With hybrid DFT (HSE06), we obtain for K₃LiFeH₆ (R3̄c) a calculated smallest direct gap of 3.58 eV. Calculations on Li₂YScGe₂ (P4̄m2) with hybrid DFT (HSE06) yield a calculated smallest direct gap of 1.00 eV. Calculations on WIrGa (F4̄3m) with hybrid DFT (HSE06) yield a calculated smallest direct gap of 0.53 eV. Calculations on LiGe2Br5 (Cm) with r2SCAN+rVV10 yield a calculated smallest direct gap of 2.40 eV. With hybrid DFT (HSE06), we obtain for YScTe₂SeS (P1) a calculated smallest direct gap of 0.64 eV. With hybrid DFT (HSE06), we obtain for CaThP₂ (R3̄m) a calculated smallest direct gap of 1.32 eV. Calculations on PtVF₈ (Pmna) with r2SCAN+U+rVV10 yield a calculated smallest direct gap of 0.47 eV. With hybrid DFT (HSE06), we obtain for HgTe5 (P3221) a calculated smallest direct gap of 1.30 eV. With DFT (r2SCAN), we obtain for manganese germanium nitride (I4̄2d) a calculated smallest direct gap of 2.11 eV. Calculations on PbNb2O6 (R3m) with DFT (r2SCAN) yield a calculated smallest direct gap of 2.94 eV. With hybrid DFT (HSE06), we obtain for LaSc(BO₃)₂ (R3̄) a calculated smallest direct gap of 6.66 eV, a calculated band gap including spin-orbit coupling of 6.65 eV, a ρ of 4.24 g/cc and a ΔE vs. competing phases of 12 meV per atom. With HSE06+D3, we obtain for SnGe₂N₄ (R3̄m) a calculated smallest direct gap of 3.12 eV, a ρ of 6.63 g/cc and a ΔE vs. competing phases of 74 meV per atom.